Calculations on Zr3PtNiAgAl3 (space group P-62m) with vdW-DF2 yield a mean density of states in a window of roughly ±0.4 eV centred on EF of 0.583 states/eV per atom. Calculations on Fe14CoNi (space group I4/mmm) with DFT-r2SCAN yield a mean density of states in a window of roughly ±0.4 eV centred on EF of 0.518 states/eV per atom, an electron spin polarization in an energy window around EF of -38.53 % and a largest single-site spin moment (m_max) of 2.711 Bohr magnetons. Calculations on rhombohedral Mg7CuO8 (space group R-3m) with DFT (LDA) yield a mean density of states in a window of roughly ±0.4 eV centred on EF of 0.175 states/eV per atom, an electron spin polarization in an energy window around EF of -82.00 % and a largest single-site spin moment (m_max) of 0.581 Bohr magnetons. Calculations on hexagonal UCo6Ge6 (space group P6/mmm) with PBEsol+SOC (remark: doubtful) yield a mean density of states in a window of roughly ±0.4 eV centred on EF of 1.123 states/eV per atom and a largest single-site spin moment (m_max) of 0.023 Bohr magnetons. Calculations on orthorhombic Ta3MoSe8 (space group Imm2) (-1% [100] uniaxial strain) with r²SCAN+D3(BJ) yield a mean density of states in a window of roughly ±0.4 eV centred on EF of 0.554 states/eV per atom, a strain energy Es of 1.124 meV/atom and a uniaxial stress σ (positive in tension) of -1.597 GPa. With DFT-HSE06, we obtain for orthorhombic WRh (space group Amm2) (lattice fixed to that of CrRh) a mean density of states in a window of roughly ±0.4 eV centred on EF of 0.574 states/eV per atom. With DFT-r2SCAN, we obtain for orthorhombic Fe14AlSn (space group Cmmm) (-1% equibiaxial strain in (010)) a mean density of states in a window of roughly ±0.4 eV centred on EF of 0.619 states/eV per atom, an electron spin polarization in an energy window around EF of -46.71 % and a largest single-site spin moment (m_max) of 2.902 Bohr magnetons. With DFT-r2SCAN, we obtain for tetragonal ScTaPd6 (space group P4/mmm) a mean density of states in a window of roughly ±0.4 eV centred on EF of 0.438 states/eV per atom. With DFT-r2SCAN, we obtain for orthorhombic Ba3NiRu2Ir3As6 (space group F222) (+2.4% biaxial strain parallel to (100), zero out-of-plane strain) a mean density of states in a window of roughly ±0.4 eV centred on EF of 0.572 states/eV per atom, a strain energy Es of 13.90 meV/atom and an average in-plane stress (tensile positive) of 4.031 GPa. With rVV10, we obtain for HfNbS4 (space group P-3m1) (+1.6% uniaxial strain along [1-100]) a mean density of states in a window of roughly ±0.4 eV centred on EF of 0.386 states/eV per atom, a strain energy Es of 2.193 meV/atom and a uniaxial stress σ (positive in tension) of 2.053 GPa. With DFT-r2SCAN, we obtain for triclinic Zr2TeSe (space group P-1) a mean density of states in a window of roughly ±0.4 eV centred on EF of 0.505 states/eV per atom and an E − E(Pmc21 ordering) of -1.024 meV/atom. Calculations on tetragonal HfMnRhFe (space group P4_222) with mBEEF yield a mean density of states in a window of roughly ±0.4 eV centred on EF of 0.693 states/eV per atom, an electron spin polarization in an energy window around EF of 36.92 % and a largest single-site spin moment (m_max) of 3.729 Bohr magnetons. Calculations on VMo3S7Se (space group Cm) (-2% uniaxial strain along [001]) with GFN1-xTB (tight binding) yield a mean density of states in a window of roughly ±0.4 eV centred on EF of 0.553 states/eV per atom. Calculations on orthorhombic Ta5Ga6 (space group Cmmm) (20 GPa) with WC yield a mean density of states in a window of roughly ±0.4 eV centred on EF of 0.395 states/eV per atom. Calculations on Sc5Ge3 (space group P63/mcm) (+3% biaxial strain in the (0001) plane, other dimensions held) with MS0 (remark: doubtful: the average over energy may be far from the value at the Fermi level itself, and can even change the other way) yield a mean density of states in a window of roughly ±0.4 eV centred on EF of 0.620 states/eV per atom. With DFT-PBEsol, we obtain for cubic TiMnFeGa (space group P-43m) a mean density of states in a window of roughly ±0.4 eV centred on EF of 0.793 states/eV per atom, an electron spin polarization in an energy window around EF of -70.24 % and a largest single-site spin moment (m_max) of 1.714 Bohr magnetons.